Relaxed structures from a DFT study of Mn on Ga's site in GaAlSb2 (P-4m2)

They can include metastable forms and reference structures, such as a clean host or a free molecule. Learned potentials proposed many of the starting structures, and made any amorphous part.

A periodic cell (Al12Ga11MnSb24, charge +4), relaxed in r2SCAN+rVV10:
48
Lattice="-4.3383 -8.6766 -6.1288 4.3383 -8.6766 6.1288 -8.6766 4.3383 6.1288" pbc="T T T"
Al -6.488 -6.545 -3.103
Sb -2.186 -12.982 -1.527
Sb -6.504 -8.671 -1.497
Sb -2.176 -8.655 -1.5
Sb -6.509 -4.377 -1.548
Sb -2.16 -4.33 -1.506
Mn -0.021 -17.312 -0.007
Ga -4.33 -13.01 -0.013
Ga -4.339 -8.705 -0.003
Ga -8.683 -4.373 -0.031
Ga -4.348 -4.342 -0.026
Sb 0.039 -15.252 1.427
Sb -0.045 -2.01 1.407
Sb 0.008 -10.838 1.548
Sb -8.688 -6.518 1.534
Sb -4.324 -6.502 1.541
Sb 0.022 -6.505 1.545
Sb -8.664 -2.196 1.486
Sb -4.344 -2.178 1.527
Sb -4.341 -10.862 1.567
Al -10.86 -6.483 3.028
Al -6.501 -6.53 3.042
Al -10.824 -2.164 3.034
Al -6.533 -10.873 3.055
Al -2.158 -10.859 3.065
Al -2.15 -6.53 3.052
Al -6.528 -2.173 3.058
Al -2.18 -2.157 3.055
Sb -6.499 -8.696 4.612
Sb -2.156 -8.691 4.611
Sb -6.506 -4.343 4.616
Sb -2.144 -4.323 4.598
Sb -6.513 0.004 4.602
Sb -6.651 -13.026 4.712
Sb 2.254 -8.707 4.74
Ga -8.671 -8.651 6.099
Ga -4.329 -8.674 6.111
Ga -8.664 -4.352 6.12
Ga -4.319 -4.336 6.075
Ga -8.657 0.001 6.125
Ga -4.348 -0.017 6.098
Ga -0.03 -8.657 6.163
Sb -4.339 -6.491 7.628
Sb -4.347 -2.168 7.648
Sb -0.008 -6.481 7.68
Al -6.481 -6.499 9.176
Al -2.193 -6.508 9.175
Al -6.477 -2.174 9.213

A periodic cell (Al12Ga11MnSb24, charge +4, atomic moments summing to 3.8 μB), relaxed in r2SCAN+rVV10 with forces of up to 0.15 eV/Å left:
48
Lattice="-4.3383 -8.6766 -6.1288 4.3383 -8.6766 6.1288 -8.6766 4.3383 6.1288" pbc="T T T"
Mn -4.33 -8.674 -6.078
Al -6.522 -6.501 -3.063
Sb -2.17 -13.004 -1.507
Sb -6.492 -8.675 -1.513
Sb -2.167 -8.676 -1.524
Sb -6.506 -4.334 -1.509
Sb -2.176 -4.341 -1.519
Ga -4.33 -8.686 -0.013
Ga -8.674 -4.338 0.011
Ga -4.344 -4.328 -0.008
Sb -0.031 -15.126 1.503
Sb -4.332 -10.852 1.522
Sb 0.021 -10.825 1.545
Sb -8.673 -6.517 1.522
Sb -4.327 -6.5 1.52
Sb 0.008 -6.528 1.538
Sb -8.679 -2.164 1.526
Sb -4.333 -2.169 1.534
Sb 0.002 -2.229 1.503
Al -6.512 -10.851 3.045
Al -2.169 -10.857 3.045
Al -10.853 -6.518 3.038
Al -6.504 -6.508 3.041
Al -10.865 -2.171 3.034
Al -6.514 -2.172 3.047
Al -2.169 -6.511 3.052
Al -2.169 -2.171 3.052
Sb -6.517 -13.021 4.624
Sb -6.495 -8.673 4.594
Sb -2.164 -8.689 4.598
Sb 2.171 -8.657 4.645
Sb -6.503 -4.336 4.61
Sb -2.168 -4.336 4.614
Sb -6.505 -0.009 4.609
Ga -4.339 -8.676 6.106
Ga -8.671 -8.628 6.089
Ga -8.678 -4.345 6.102
Ga -4.34 -4.344 6.109
Ga -0.005 -4.346 6.11
Ga -8.681 -0.056 6.091
Ga -4.337 -0.011 6.099
Ga -0.023 -8.666 6.15
Sb -4.33 -6.513 7.643
Sb -4.332 -2.166 7.646
Sb -0.006 -6.493 7.669
Al -6.482 -6.503 9.193
Al -2.185 -6.515 9.187
Al -6.493 -2.156 9.178

A periodic cell (Al12Ga11MnSb24, charge +2, atomic moments summing to 2.7 μB), relaxed in r2SCAN+rVV10 with forces of up to 0.16 eV/Å left:
48
Lattice="-4.3383 -8.6766 -6.1288 4.3383 -8.6766 6.1288 -8.6766 4.3383 6.1288" pbc="T T T"
Mn -4.335 -8.672 -6.062
Al -6.53 -6.501 -3.055
Sb -2.173 -13.004 -1.505
Sb -6.488 -8.684 -1.535
Sb -2.174 -8.685 -1.533
Sb -6.517 -4.331 -1.515
Sb -2.185 -4.337 -1.536
Ga -4.344 -13.002 0.001
Ga -4.331 -8.681 -0.004
Ga -8.673 -4.347 0.025
Ga -4.341 -4.345 -0.006
Sb -0.038 -15.133 1.502
Sb -4.343 -10.844 1.534
Sb -8.666 -6.529 1.518
Sb -4.33 -6.507 1.514
Sb 0.003 -6.527 1.531
Sb -8.683 -2.161 1.523
Sb -4.334 -2.172 1.516
Sb 0.014 -2.225 1.485
Sb 0.008 -10.815 1.552
Al -10.842 -6.518 3.043
Al -10.86 -2.182 3.039
Al -6.505 -2.19 3.044
Al -2.164 -2.176 3.044
Al -2.17 -10.853 3.062
Al -6.52 -10.849 3.067
Al -6.491 -6.508 3.052
Al -2.166 -6.502 3.057
Sb -6.541 -13.032 4.637
Sb -6.495 -8.674 4.601
Sb -2.167 -8.674 4.589
Sb 2.188 -8.644 4.643
Sb -6.506 -4.342 4.598
Sb -2.162 -4.333 4.601
Sb -6.502 -0.018 4.589
Ga -4.325 -8.678 6.12
Ga -8.663 -8.618 6.1
Ga -8.672 -4.341 6.101
Ga -4.334 -4.336 6.114
Ga -8.677 -0.063 6.079
Ga -4.331 -0.011 6.101
Ga -0.019 -8.671 6.151
Sb -4.337 -6.501 7.637
Sb -4.332 -2.169 7.642
Sb -0.014 -6.487 7.66
Al -6.48 -6.502 9.195
Al -2.19 -6.524 9.188
Al -6.494 -2.14 9.18

A periodic cell (Al12Ga11MnSb24, charge +2, atomic moments summing to 3.8 μB), relaxed in r2SCAN+rVV10:
48
Lattice="-4.3383 -8.6766 -6.1288 4.3383 -8.6766 6.1288 -8.6766 4.3383 6.1288" pbc="T T T"
Al -6.511 -6.52 -3.099
Sb -2.187 -13.006 -1.512
Sb -6.498 -8.691 -1.534
Sb -2.176 -8.686 -1.539
Sb -6.454 -4.344 -1.542
Sb -2.154 -4.345 -1.547
Ga -4.332 -8.682 -0.022
Ga -8.595 -4.358 -0.023
Ga -4.303 -4.343 -0.03
Mn 0.001 -0.001 0.002
Sb -0.008 -15.133 1.491
Sb -4.344 -10.843 1.539
Sb -8.659 -6.523 1.525
Sb -4.331 -6.51 1.512
Sb 0.002 -6.535 1.535
Sb -8.661 -2.182 1.519
Sb -4.343 -2.173 1.508
Sb 0.002 -2.233 1.482
Sb -0.003 -10.812 1.552
Al -10.853 -6.515 3.018
Al -6.492 -6.506 3.046
Al -2.174 -6.502 3.044
Al -10.848 -2.182 3.015
Al -6.497 -2.184 3.044
Al -2.165 -2.175 3.02
Al -6.5 -10.856 3.091
Al -2.177 -10.834 3.06
Al 2.165 -10.81 3.08
Al 2.164 -6.514 3.072
Sb -6.512 -8.663 4.62
Sb -2.232 -8.662 4.615
Sb -6.5 -4.344 4.611
Sb -2.173 -4.335 4.603
Sb -6.486 -0.02 4.603
Sb -6.457 -13.013 4.682
Sb 2.117 -8.657 4.689
Ga -4.369 -8.659 6.15
Ga -0.084 -8.668 6.114
Ga -8.687 -8.614 6.101
Ga -8.678 -4.342 6.091
Ga -4.333 -4.331 6.121
Ga -0.016 -4.326 6.12
Ga -8.665 -0.062 6.081
Ga -4.325 -0.019 6.117
Sb -4.339 -6.483 7.688
Sb -0.025 -6.496 7.665
Sb -4.33 -2.181 7.686
Al -2.175 -6.493 9.22

A periodic cell (Al12Ga11MnSb24, atomic moments summing to 3.8 μB), relaxed in r2SCAN+rVV10:
48
Lattice="-4.3383 -8.6766 -6.1288 4.3383 -8.6766 6.1288 -8.6766 4.3383 6.1288" pbc="T T T"
Mn -4.337 -8.674 -6.116
Al -2.167 -10.862 -3.058
Al -6.509 -6.493 -3.058
Al -2.162 -6.48 -3.056
Sb -2.171 -13.043 -1.532
Sb -6.51 -8.677 -1.524
Sb -2.163 -8.672 -1.536
Sb -6.493 -4.322 -1.519
Sb -2.164 -4.305 -1.519
Ga -8.671 -8.678 0.008
Ga -4.331 -8.671 -0.016
Ga -8.663 -4.333 -0.019
Ga -4.329 -4.324 0.001
Sb -0.006 -10.856 1.506
Sb -4.334 -10.846 1.498
Sb -8.677 -6.501 1.524
Sb -4.345 -6.507 1.513
Sb -0.008 -6.504 1.506
Sb -8.675 -2.167 1.526
Sb -4.335 -2.153 1.523
Sb 0.003 -15.169 1.57
Sb 0 -2.179 1.567
Al -6.486 -10.87 3.049
Al -2.173 -10.849 3.046
Al -2.175 -6.509 3.049
Al 2.15 -6.534 3.048
Al -6.511 -6.51 3.06
Al -6.504 -2.163 3.059
Al -2.17 -2.185 3.077
Sb -6.494 -13.013 4.614
Sb -6.512 -8.692 4.592
Sb -2.188 -8.68 4.589
Sb 2.159 -8.683 4.605
Sb -2.184 -4.358 4.611
Sb -6.502 -4.338 4.601
Sb -6.498 0.011 4.603
Ga -8.681 -8.703 6.11
Ga -4.347 -8.681 6.119
Ga -0.011 -8.679 6.088
Ga -8.677 -4.339 6.108
Ga -4.342 -4.347 6.14
Ga 0 -4.348 6.116
Ga -8.67 0.024 6.116
Sb 0.005 -6.519 7.639
Sb -4.334 -6.52 7.658
Sb -4.339 -2.177 7.66
Al -6.522 -6.489 9.17
Al -2.147 -6.489 9.184

A periodic cell (Al12Ga11MnSb24, charge -2, atomic moments summing to 3.9 μB), relaxed in r2SCAN+rVV10:
48
Lattice="-4.3383 -8.6766 -6.1288 4.3383 -8.6766 6.1288 -8.6766 4.3383 6.1288" pbc="T T T"
Al -2.196 -10.873 -3.052
Al -6.481 -6.489 -3.059
Al -2.189 -6.469 -3.048
Sb -2.141 -13.043 -1.527
Sb -6.509 -8.674 -1.53
Sb -2.164 -8.67 -1.549
Sb -6.482 -4.32 -1.524
Sb -2.125 -4.31 -1.522
Ga -8.672 -8.68 0.007
Ga -4.329 -8.669 -0.014
Ga -0.02 -8.678 -0.002
Ga -8.677 -4.326 -0.037
Ga -4.302 -4.324 0.002
Ga 0.006 -13.078 0.076
Ga 0.022 -4.279 0.072
Sb 0.004 -15.26 1.549
Sb -4.328 -10.836 1.492
Sb -0.012 -10.847 1.488
Sb -8.697 -6.498 1.514
Sb -4.354 -6.51 1.518
Sb -0.02 -6.512 1.487
Sb -8.693 -2.172 1.524
Sb -4.335 -2.16 1.531
Sb 0.002 -2.092 1.538
Al -6.481 -10.852 3.048
Al -2.165 -10.835 3.055
Al 2.135 -10.834 3.053
Al -6.529 -6.521 3.066
Al -2.174 -6.524 3.057
Al 2.125 -6.534 3.06
Al -6.515 -2.153 3.063
Al -2.143 -2.18 3.069
Sb -6.487 -13.014 4.557
Sb -6.526 -8.689 4.598
Sb -2.184 -8.681 4.607
Sb 2.157 -8.688 4.576
Sb -2.181 -4.354 4.596
Sb -6.518 -4.337 4.595
Sb -6.508 0.008 4.603
Ga -4.356 -8.678 6.129
Ga 0.013 -8.687 6.103
Ga 0.013 -4.351 6.116
Ga -4.344 -4.348 6.138
Sb 0.023 -6.527 7.634
Sb -4.343 -6.514 7.662
Sb -4.35 -2.176 7.66
Al -2.136 -6.502 9.18
Mn -4.325 -4.332 12.211

A periodic cell (Al12Ga11MnSb24, charge -1, atomic moments summing to 4.3 μB), relaxed in r2SCAN+rVV10:
48
Lattice="-4.3383 -8.6766 -6.1288 4.3383 -8.6766 6.1288 -8.6766 4.3383 6.1288" pbc="T T T"
Mn -4.331 -8.673 -6.118
Al -2.184 -10.873 -3.062
Al -6.487 -6.482 -3.064
Al -2.183 -6.468 -3.054
Sb -2.165 -8.671 -1.555
Sb -2.163 -13.037 -1.529
Sb -6.503 -8.677 -1.544
Sb -6.495 -4.324 -1.518
Sb -2.15 -4.313 -1.513
Ga -0.01 -13.02 0.018
Ga -8.669 -8.678 -0.004
Ga -4.329 -8.674 -0.019
Ga -0.009 -8.677 -0.015
Ga -8.671 -4.329 -0.018
Ga -4.324 -4.323 0.003
Ga 0.009 -4.332 0.023
Sb 0.008 -15.154 1.543
Sb -4.331 -10.843 1.498
Sb -0.005 -10.84 1.503
Sb -8.683 -6.503 1.516
Sb -4.342 -6.508 1.511
Sb -0.007 -6.518 1.506
Sb -8.685 -2.169 1.526
Sb -4.331 -2.156 1.523
Sb 0.002 -2.196 1.542
Al -6.485 -10.863 3.057
Al -2.17 -10.845 3.055
Al 2.149 -10.83 3.059
Al -6.514 -6.512 3.06
Al -2.173 -6.515 3.059
Al 2.147 -6.535 3.062
Al -6.506 -2.162 3.059
Al -2.154 -2.195 3.071
Sb -6.483 -13.015 4.584
Sb -6.523 -8.684 4.593
Sb -2.193 -8.682 4.597
Sb 2.158 -8.685 4.589
Sb -2.187 -4.356 4.611
Sb -6.507 -4.337 4.595
Sb -6.506 0.005 4.598
Ga -4.358 -8.679 6.127
Ga -0.001 -8.68 6.093
Ga 0.001 -4.351 6.12
Ga -4.348 -4.346 6.147
Sb 0.016 -6.524 7.639
Sb -4.339 -6.518 7.66
Sb -4.34 -2.168 7.657
Al -2.141 -6.493 9.187

A periodic cell (Al12Ga11MnSb24, charge +1, atomic moments summing to 3.2 μB), relaxed in r2SCAN+rVV10:
48
Lattice="-4.3383 -8.6766 -6.1288 4.3383 -8.6766 6.1288 -8.6766 4.3383 6.1288" pbc="T T T"
Mn -4.338 -8.679 -6.121
Al -6.514 -6.518 -3.091
Sb -2.186 -13.011 -1.523
Sb -6.5 -8.688 -1.54
Sb -2.178 -8.686 -1.544
Sb -6.46 -4.34 -1.548
Sb -2.159 -4.338 -1.548
Ga -8.662 -8.691 0.004
Ga -4.337 -8.678 -0.012
Ga -8.604 -4.355 -0.016
Ga -4.313 -4.344 -0.016
Sb -0.005 -15.145 1.491
Sb -4.345 -10.843 1.528
Sb -0.005 -10.82 1.542
Sb -8.657 -6.519 1.52
Sb -4.332 -6.511 1.508
Sb 0.003 -6.534 1.529
Sb -8.66 -2.179 1.517
Sb -4.343 -2.17 1.503
Sb 0.002 -2.221 1.482
Al -10.851 -6.512 3.027
Al -10.846 -2.18 3.028
Al -2.168 -2.173 3.032
Al -6.501 -10.853 3.091
Al -2.18 -10.836 3.064
Al 2.165 -10.816 3.079
Al -6.492 -6.505 3.056
Al -2.174 -6.502 3.052
Al 2.167 -6.513 3.074
Al -6.497 -2.183 3.054
Sb -6.506 -8.667 4.612
Sb -2.224 -8.665 4.604
Sb -6.5 -4.344 4.603
Sb -2.17 -4.337 4.593
Sb -6.483 -0.015 4.598
Sb -6.47 -13.012 4.678
Sb 2.128 -8.66 4.681
Ga -0.078 -8.672 6.12
Ga -8.686 -8.625 6.098
Ga -8.679 -4.342 6.096
Ga -4.332 -4.332 6.128
Ga -0.014 -4.324 6.128
Ga -8.665 -0.055 6.086
Ga -4.361 -8.666 6.155
Sb -4.338 -6.487 7.675
Sb -0.023 -6.495 7.655
Sb -4.328 -2.184 7.675
Al -2.176 -6.494 9.22

A periodic cell (Al24Ga23MnSb48, atomic moments summing to 3.8 μB), relaxed in r2SCAN+rVV10:
96
Lattice="8.6766 0 -12.2576 4.3383 13.0149 -6.1288 8.6766 4.3383 12.2576" pbc="T T T"
Sb 10.847 8.677 -13.785
Sb 10.852 13.023 -13.796
Sb 15.188 13.021 -13.795
Ga 13.016 8.678 -12.258
Ga 13.019 13.016 -12.269
Sb 8.687 10.851 -10.752
Sb 17.35 15.178 -10.754
Sb 8.681 2.18 -10.729
Sb 8.678 6.524 -10.746
Sb 13.013 6.509 -10.735
Sb 13.023 10.852 -10.738
Al 6.519 2.194 -9.2
Al 10.826 2.195 -9.193
Al 10.839 6.507 -9.195
Al 15.193 10.843 -9.196
Al 6.523 10.857 -9.205
Al 10.847 10.852 -9.201
Sb 6.51 8.684 -7.658
Sb 10.841 8.685 -7.663
Sb 15.187 8.675 -7.653
Sb 10.87 13.016 -7.651
Sb 15.197 13.016 -7.656
Sb 6.494 4.344 -7.642
Sb 10.865 4.348 -7.639
Sb 6.544 12.989 -7.65
Ga 4.344 0.004 -6.137
Ga 8.678 4.345 -6.137
Ga 13.023 4.349 -6.12
Ga 4.34 8.671 -6.129
Ga 8.675 8.684 -6.134
Ga 13.01 8.68 -6.142
Ga 8.695 13.021 -6.142
Ga 13.033 13.017 -6.131
Ga 17.367 13.019 -6.136
Sb 4.334 2.167 -4.605
Sb 8.68 2.174 -4.616
Sb 4.331 6.496 -4.599
Sb 8.675 6.515 -4.609
Sb 13.015 6.526 -4.611
Sb 4.361 10.812 -4.604
Sb 13.017 10.846 -4.614
Sb 17.35 10.846 -4.612
Sb 8.68 10.853 -4.608
Sb 13.016 15.19 -4.611
Sb 17.354 15.192 -4.619
Al 6.51 2.165 -3.071
Al 10.849 2.169 -3.074
Al 6.504 6.514 -3.067
Al 10.844 6.509 -3.071
Al 15.163 6.487 -3.063
Al 6.506 10.837 -3.062
Al 10.848 10.847 -3.069
Al 15.181 10.839 -3.068
Al 19.513 10.844 -3.065
Al 15.187 15.185 -3.074
Al 19.529 15.189 -3.082
Sb 2.159 4.327 -1.519
Sb 6.495 4.337 -1.531
Sb 10.821 4.338 -1.53
Sb 15.17 4.329 -1.526
Sb 6.521 8.675 -1.508
Sb 10.85 8.678 -1.526
Sb 15.188 8.665 -1.529
Sb 10.849 13.018 -1.526
Sb 15.181 13.013 -1.532
Mn 0.002 0.004 -0.003
Ga 4.331 4.336 -0.002
Ga 8.663 4.34 -0.007
Ga 13.001 4.344 -0.035
Ga 8.689 8.672 0.008
Ga 13.019 8.676 -0.004
Ga 17.34 8.682 0.01
Ga 8.672 13.012 -0.013
Ga 13.016 13.022 0.001
Ga 17.347 13.026 -0.009
Sb 4.333 2.171 1.527
Sb 8.681 6.504 1.526
Sb 13.025 6.505 1.512
Sb 13.018 10.849 1.517
Sb 8.685 10.851 1.518
Sb 13.014 15.188 1.529
Al 6.507 2.172 3.058
Al 6.508 6.505 3.063
Al 10.856 6.505 3.056
Al 10.849 10.85 3.064
Al 15.183 10.85 3.062
Al 10.824 15.205 3.054
Sb 6.51 4.339 4.606
Sb 10.852 4.339 4.6
Sb 10.846 8.674 4.6
Sb 10.856 13.025 4.595
Ga 8.68 4.333 6.126
Ga 8.678 8.669 6.131
Ga 13.003 8.681 6.135
Sb 8.669 6.499 7.656
Al 10.839 6.489 9.2

A periodic cell (Al24Ga23MnSb48, charge -1, atomic moments summing to 4.3 μB), relaxed in r2SCAN+rVV10:
96
Lattice="8.6766 0 -12.2576 4.3383 13.0149 -6.1288 8.6766 4.3383 12.2576" pbc="T T T"
Al 10.867 10.823 -15.319
Sb 10.844 8.665 -13.769
Sb 10.855 13.016 -13.797
Sb 15.178 13.012 -13.808
Mn 8.676 0.01 -12.255
Ga 8.682 8.678 -12.251
Ga 13.019 8.673 -12.251
Ga 8.693 13.016 -12.268
Ga 13.022 13.015 -12.27
Ga 8.674 4.347 -12.223
Sb 8.68 2.2 -10.714
Sb 8.675 6.526 -10.722
Sb 13.018 6.502 -10.73
Sb 8.687 10.847 -10.745
Sb 13.02 10.849 -10.735
Sb 17.343 15.169 -10.748
Al 6.528 2.194 -9.191
Al 10.829 2.199 -9.187
Al 6.507 6.523 -9.182
Al 10.848 6.518 -9.187
Al 15.19 10.849 -9.194
Al 6.531 10.87 -9.191
Al 10.85 10.853 -9.196
Sb 10.838 8.688 -7.651
Sb 6.537 13.018 -7.662
Sb 10.871 13.02 -7.652
Sb 15.199 13.017 -7.651
Sb 6.504 4.354 -7.643
Sb 10.86 4.356 -7.637
Sb 6.5 8.693 -7.646
Sb 15.188 8.682 -7.65
Ga 8.689 13.019 -6.154
Ga 4.344 4.339 -6.124
Ga 8.68 4.343 -6.128
Ga 13.02 4.346 -6.112
Ga 4.339 8.674 -6.098
Ga 8.669 8.688 -6.124
Ga 13.008 8.686 -6.139
Ga 13.032 13.02 -6.13
Ga 17.367 13.021 -6.126
Sb 4.35 2.171 -4.618
Sb 8.68 2.168 -4.611
Sb 4.335 6.495 -4.598
Sb 8.674 6.513 -4.606
Sb 13.005 6.528 -4.611
Sb 4.337 10.824 -4.593
Sb 13.017 10.85 -4.606
Sb 17.354 10.847 -4.603
Sb 8.667 10.858 -4.604
Sb 13.015 15.185 -4.598
Sb 17.365 15.193 -4.605
Al 2.195 2.15 -3.063
Al 6.513 2.172 -3.067
Al 10.845 2.172 -3.066
Al 2.169 6.497 -3.053
Al 6.507 6.507 -3.059
Al 10.84 6.513 -3.061
Al 15.161 6.495 -3.06
Al 6.486 10.82 -3.066
Al 10.84 10.847 -3.069
Al 15.184 10.84 -3.056
Al 15.194 15.186 -3.065
Sb 2.155 4.327 -1.518
Sb 6.495 4.338 -1.519
Sb 10.823 4.341 -1.522
Sb 15.158 4.34 -1.54
Sb 6.519 8.667 -1.506
Sb 10.847 8.681 -1.517
Sb 15.193 8.671 -1.516
Sb 10.847 13.013 -1.522
Sb 15.184 13.016 -1.519
Ga 4.325 4.33 0.003
Ga 8.662 4.334 0
Ga 13.009 4.339 -0.028
Ga 8.682 8.666 0.015
Ga 13.022 8.673 0.004
Ga 8.659 13.009 -0.02
Ga 13.014 13.023 0.011
Sb 4.33 2.163 1.528
Sb 8.68 6.497 1.535
Sb 13.025 6.5 1.524
Sb 8.683 10.848 1.521
Sb 13.016 10.846 1.527
Sb 13.016 15.187 1.542
Al 6.5 2.171 3.067
Al 6.508 6.508 3.072
Al 10.857 6.506 3.067
Al 10.848 10.855 3.073
Al 10.822 15.203 3.064
Sb 6.511 4.339 4.614
Sb 10.848 4.339 4.61
Sb 10.846 8.678 4.609
Sb 10.858 13.026 4.609
Ga 8.681 4.338 6.143
Ga 8.678 8.668 6.142
Sb 8.677 6.504 7.673

A periodic cell (Al12Ga11MnSb24, charge +1, net moment 5 μB), relaxed in HSE06:
48
Lattice="-4.3383 -8.6766 -6.1288 4.3383 -8.6766 6.1288 -8.6766 4.3383 6.1288" pbc="T T T"
Al -6.52 -6.518 -3.086
Sb -2.184 -13.02 -1.524
Sb -6.5 -8.688 -1.543
Sb -2.177 -8.686 -1.548
Sb -6.464 -4.341 -1.545
Sb -2.153 -4.331 -1.548
Ga -8.663 -8.688 0.002
Ga -4.337 -8.675 -0.015
Ga -8.609 -4.353 -0.01
Ga -4.31 -4.346 -0.018
Mn -0.001 -0.007 0.002
Sb 0.002 -15.119 1.53
Sb -4.341 -10.84 1.529
Sb -0.009 -10.817 1.539
Sb -8.655 -6.522 1.527
Sb -4.334 -6.51 1.511
Sb 0 -6.53 1.528
Sb -8.661 -2.173 1.521
Sb -4.337 -2.175 1.505
Sb 0.005 -2.25 1.521
Al -10.844 -6.517 3.039
Al -10.836 -2.175 3.04
Al -2.171 -2.176 3.041
Al -6.5 -10.845 3.083
Al -2.179 -10.838 3.066
Al 2.159 -10.822 3.07
Al -6.491 -6.506 3.059
Al -2.176 -6.502 3.052
Al 2.16 -6.511 3.065
Al -6.494 -2.183 3.051
Sb -6.439 -13.007 4.64
Sb -6.513 -8.669 4.61
Sb -2.223 -8.665 4.601
Sb 2.103 -8.662 4.641
Sb -6.498 -4.342 4.598
Sb -2.18 -4.342 4.595
Sb -6.483 -0.017 4.592
Ga -0.073 -8.677 6.114
Ga -8.691 -8.628 6.103
Ga -8.679 -4.337 6.094
Ga -4.339 -4.333 6.135
Ga -0.019 -4.321 6.125
Ga -8.662 -0.048 6.086
Ga -4.364 -8.666 6.151
Sb -0.021 -6.496 7.65
Sb -4.339 -6.493 7.682
Sb -4.332 -2.178 7.676
Al -2.172 -6.499 9.215

A periodic cell (Al12Ga11MnSb24, net moment 4 μB), relaxed in HSE06:
48
Lattice="-4.3383 -8.6766 -6.1288 4.3383 -8.6766 6.1288 -8.6766 4.3383 6.1288" pbc="T T T"
Mn -4.339 -8.675 -6.123
Al -2.163 -10.867 -3.053
Al -6.512 -6.487 -3.053
Sb -2.17 -13.047 -1.531
Sb -6.512 -8.674 -1.53
Sb -2.166 -8.673 -1.543
Sb -6.495 -4.32 -1.512
Sb -2.154 -4.302 -1.518
Ga -8.674 -8.678 0.006
Ga -4.333 -8.667 -0.02
Ga -8.669 -4.333 -0.019
Ga -4.324 -4.326 -0.001
Sb -0.008 -10.854 1.502
Sb -4.328 -10.839 1.499
Sb -8.676 -6.503 1.528
Sb -4.343 -6.504 1.517
Sb -0.011 -6.505 1.51
Sb -8.677 -2.165 1.528
Sb -4.335 -2.159 1.529
Sb 0.005 -15.149 1.598
Sb 0.001 -2.201 1.593
Al -6.482 -10.867 3.043
Al -2.17 -10.85 3.048
Al 2.15 -10.831 3.038
Al 2.149 -6.53 3.042
Al -6.509 -6.512 3.061
Al -2.176 -6.51 3.053
Al -6.505 -2.161 3.058
Al -2.172 -2.187 3.082
Al -10.833 -2.139 3.079
Sb -6.474 -13.012 4.585
Sb -6.515 -8.693 4.588
Sb -2.194 -8.682 4.589
Sb 2.136 -8.682 4.577
Sb -2.185 -4.359 4.613
Sb -6.502 -4.337 4.595
Sb -6.499 0.013 4.596
Ga -8.683 -8.704 6.112
Ga -4.353 -8.677 6.121
Ga -0.012 -8.687 6.083
Ga -8.68 -4.336 6.104
Ga -4.345 -4.349 6.142
Ga 0 -4.347 6.12
Ga -8.665 0.024 6.12
Sb 0.011 -6.527 7.634
Sb -4.335 -6.519 7.669
Sb -4.337 -2.176 7.662
Al -2.139 -6.49 9.178

A periodic cell (Al12Ga11MnSb24, charge -1, net moment 5 μB), relaxed in HSE06:
48
Lattice="-4.3383 -8.6766 -6.1288 4.3383 -8.6766 6.1288 -8.6766 4.3383 6.1288" pbc="T T T"
Mn -4.334 -8.674 -6.12
Al -2.182 -10.878 -3.058
Al -6.489 -6.479 -3.062
Al -2.179 -6.464 -3.049
Sb -2.165 -8.673 -1.563
Sb -2.159 -13.039 -1.528
Sb -6.504 -8.673 -1.547
Sb -6.497 -4.325 -1.514
Sb -2.14 -4.309 -1.517
Ga -0.012 -13.025 0.024
Ga -4.327 -8.669 -0.024
Ga -0.012 -8.675 -0.015
Ga -8.675 -4.328 -0.015
Ga -4.318 -4.325 -0.002
Ga 0.009 -4.331 0.028
Sb -4.326 -10.836 1.498
Sb -0.01 -10.839 1.498
Sb -8.681 -6.505 1.522
Sb -4.341 -6.505 1.515
Sb -0.009 -6.517 1.507
Sb -8.687 -2.165 1.529
Sb -4.329 -2.163 1.528
Sb 0.011 -15.143 1.566
Sb 0.003 -2.209 1.562
Al -6.481 -10.861 3.051
Al -2.167 -10.847 3.057
Al 2.141 -10.832 3.054
Al -6.512 -6.514 3.062
Al -2.173 -6.513 3.061
Al 2.145 -6.53 3.057
Al -6.507 -2.159 3.058
Al -2.152 -2.196 3.074
Sb -6.466 -13.013 4.563
Sb -6.528 -8.688 4.592
Sb -2.196 -8.681 4.595
Sb 2.139 -8.684 4.562
Sb -2.191 -4.356 4.613
Sb -6.507 -4.336 4.59
Sb -6.509 0.007 4.595
Ga -4.362 -8.675 6.128
Ga -0.002 -8.687 6.088
Ga 0.002 -4.349 6.122
Ga -4.333 -0.002 6.125
Ga -4.351 -4.353 6.15
Sb 0.019 -6.529 7.633
Sb -4.34 -6.521 7.674
Sb -4.34 -2.17 7.659
Al -2.134 -6.493 9.184

A periodic cell (Al12Ga11MnSb24, charge +4), relaxed in HSE06 with forces of up to 0.13 eV/Å left:
48
Lattice="-4.3383 -8.6766 -6.1288 4.3383 -8.6766 6.1288 -8.6766 4.3383 6.1288" pbc="T T T"
Al -2.197 -10.841 -3.098
Al -6.471 -6.507 -3.121
Sb -2.174 -13.004 -1.544
Sb -6.526 -8.64 -1.501
Sb -2.164 -8.637 -1.512
Sb -6.489 -4.359 -1.545
Sb -2.143 -4.348 -1.505
Ga -8.69 -4.324 -0.056
Ga -4.344 -8.708 -0.034
Ga -4.341 -4.3 -0.022
Ga 0.006 -4.287 0.036
Sb 0.02 -15.247 1.451
Sb -4.353 -10.862 1.514
Sb 0.006 -10.872 1.521
Sb -8.686 -6.466 1.547
Sb -4.321 -6.487 1.53
Sb 0.027 -6.494 1.542
Sb -8.644 -2.189 1.533
Sb -0.025 -2.06 1.505
Sb -4.334 -2.163 1.565
Al -6.512 -10.899 3.043
Al -2.184 -10.863 3.029
Al -6.508 -6.521 3.036
Al -2.159 -6.547 3.041
Al -10.861 -2.138 3.016
Al 2.159 -10.824 3.072
Al -2.153 -2.153 3.068
Al -6.513 -2.124 3.089
Sb -6.572 -13.01 4.649
Sb -6.509 -8.691 4.573
Sb -2.166 -8.708 4.607
Sb -6.496 -4.327 4.623
Sb -2.171 -4.333 4.604
Sb -6.516 0.036 4.643
Sb 2.228 -8.709 4.688
Mn -8.671 -13.001 6.118
Ga -8.677 -8.703 6.101
Ga -4.362 -8.691 6.098
Ga -0.003 -8.663 6.115
Ga -8.674 -4.367 6.124
Ga -4.323 -4.383 6.105
Ga 0.012 -4.386 6.091
Ga -4.346 0.006 6.128
Sb -4.352 -6.54 7.668
Sb -0.011 -6.521 7.682
Sb -4.349 -2.168 7.656
Al -2.182 -6.467 9.199
Al -6.485 -2.228 9.212
